According to HSE06 hybrid DFT, the Be$_{Si}$ defect in elemental silicon (charge -1, spin 1/2, about Cs symmetry, nucleus: Be with 4 Si at 2.20 to 2.33 Å, part of the defect, 2.33 Å from the atom with the most spin) (remark: probably depends on the cell's size) has a principal ⁹Be hyperfine value (smallest in size) of 0.33 MHz, a principal ⁹Be hyperfine value (middle in size) of 0.40 MHz and a principal ⁹Be hyperfine value (largest in size) of -5.10 MHz.